Computed values

When bis(ethylcyclopentadienyl)ruthenium adsorbed on a full inhibitor layer of phenylphosphonic acid (bound by PhPO3H2 + OH* → PC6H6O3* + H2O; 3.4 per nm²) on amorphous SiO2 with 4.1 OH per nm² (1.45 nm² cell) is calculated with transition-state theory on r2SCAN+rVV10 (remark: not checked against measurements; one patch of a glass that a learned potential made; the slab has a lower form; with estimated vibrations), the Arrhenius activation energy of molecular desorption (250 °C) is 0.57 eV, the log10 of the prefactor of molecular desorption in s⁻¹ (250 °C) is 18.2, the log10 of the rate constant of molecular desorption in s⁻¹ (150 °C) is 11.4 and the log10 of the rate constant of molecular desorption in s⁻¹ (250 °C) is 12.7. We ran transition-state theory on optB88-vdW//r2SCAN+rVV10 on tris(acetylacetonato)ruthenium adsorbed on a full inhibitor layer of bis(dimethylamino)dimethylsilane (bound by SiMe2(NMe2)2 → SiC6H17N2* + ½ H2; 1.9 per nm²) on clean (0001) surface of ruthenium (supercell area of 1.57 nm²) (remark: not checked against measurements; with estimated vibrations) and found that its Arrhenius activation energy of molecular desorption (250 °C) is 1.31 eV, its log10 of the rate constant of molecular desorption in s⁻¹ (150 °C) is 3.9, its log10 of the rate constant of molecular desorption in s⁻¹ (250 °C) is 6.9 and its log10 of the rate constant of molecular desorption in s⁻¹ (350 °C) is 9.0. We ran transition-state theory on rev-vdW-DF2//r2SCAN+rVV10 on bis(ethylcyclopentadienyl)ruthenium adsorbed on a full inhibitor layer of phenylphosphonic acid (bound by PhPO3H2 → PC6H6O3* + ½ H2; 4.5 per nm²) on bare (100) face of TiN (supercell area of 1.78 nm²) (remark: not checked against measurements; its electronic state is in doubt; with estimated vibrations) and found that its Arrhenius activation energy of molecular desorption (250 °C) is 0.56 eV, its log10 of the rate constant of molecular desorption in s⁻¹ (150 °C) is 11.5 and its log10 of the rate constant of molecular desorption in s⁻¹ (250 °C) is 12.8. We ran transition-state theory on optB88-vdW//r2SCAN+rVV10 on (2,4-dimethylpentadienyl)(ethylcyclopentadienyl)ruthenium adsorbed on a full inhibitor layer of acetylacetone (enol) (bound by Hacac → C5H7O2* + ½ H2; 2.7 per nm²), less one molecule per cell, on clean (111) surface of copper (supercell area of 1.48 nm²) (remark: not checked against measurements; with estimated vibrations) and found that its Arrhenius activation energy of molecular desorption (250 °C) is 1.19 eV, its log10 of the rate constant of molecular desorption in s⁻¹ (150 °C) is 4.7, its log10 of the rate constant of molecular desorption in s⁻¹ (250 °C) is 7.4 and its log10 of the rate constant of molecular desorption in s⁻¹ (350 °C) is 9.2. When bis(acetylacetonato)dioxomolybdenum adsorbed on a full inhibitor layer of (dimethylamino)trimethylsilane (bound by SiMe3(NMe2) → SiC5H14N* + ½ H2; 2.0 per nm²), less one molecule per cell, on clean (110) surface of tungsten (supercell area of 1.48 nm²) is calculated with transition-state theory on rev-vdW-DF2//r2SCAN+rVV10 (remark: not checked against measurements; with estimated vibrations), the Arrhenius activation energy of molecular desorption (250 °C) is 4.71 eV, the log10 of the rate constant of molecular desorption in s⁻¹ (150 °C) is -33.2, the log10 of the rate constant of molecular desorption in s⁻¹ (250 °C) is -22.5 and the log10 of the rate constant of molecular desorption in s⁻¹ (350 °C) is -15.2. We ran transition-state theory on HSE06-D3(BJ)//r2SCAN+rVV10 on bis(cyclopentadienyl)ruthenium adsorbed on amorphous HfO2 with 6.7 F per nm² (1.19 nm² cell) (remark: not checked against measurements; one patch of a glass that a learned potential made; the slab has a lower form) and found that its Arrhenius activation energy of molecular desorption (250 °C) is 1.18 eV, its log10 of the rate constant of molecular desorption in s⁻¹ (150 °C) is 2.7, its log10 of the rate constant of molecular desorption in s⁻¹ (250 °C) is 5.4, its log10 of the rate constant of molecular desorption in s⁻¹ (350 °C) is 7.2 and its log10 of the rate constant of molecular desorption in s⁻¹ (450 °C) is 8.5. When MoO2Br2 adsorbed on clean distorted cubic-phase TaN(100) (supercell area of 1.54 nm²) is calculated with transition-state theory on optB88-vdW//r2SCAN+rVV10 (remark: not checked against measurements; its electronic state is in doubt; the ideal slab's distortion is peculiar to this cell), the Arrhenius activation energy of molecular desorption (250 °C) is 5.87 eV, the log10 of the rate constant of molecular desorption in s⁻¹ (150 °C) is -50.5, the log10 of the rate constant of molecular desorption in s⁻¹ (250 °C) is -37.1, the log10 of the rate constant of molecular desorption in s⁻¹ (350 °C) is -28.0 and the log10 of the rate constant of molecular desorption in s⁻¹ (450 °C) is -21.5. We ran transition-state theory on r2SCAN+rVV10 on tetrakis(dimethylamido)hafnium adsorbed on a full inhibitor layer of (dimethylamino)trimethylsilane (bound by SiMe3(NMe2) → SiC3H9* + C2H6N*; 1.1 per nm²) on Mo(110) with a (2×1) overlayer of 0.5 ML O in threefold hollow sites (supercell area of 1.82 nm²) (remark: not checked against measurements; it binds more strongly between the inhibitors; rates may be too high at low temperature; with estimated vibrations) and found that its Arrhenius activation energy of molecular desorption (250 °C) is 0.74 eV, its log10 of the prefactor of molecular desorption in s⁻¹ (250 °C) is 19.1, its log10 of the rate constant of molecular desorption in s⁻¹ (150 °C) is 10.2, its log10 of the rate constant of molecular desorption in s⁻¹ (250 °C) is 11.9 and its log10 of the rate constant of molecular desorption in s⁻¹ (350 °C) is 13.1.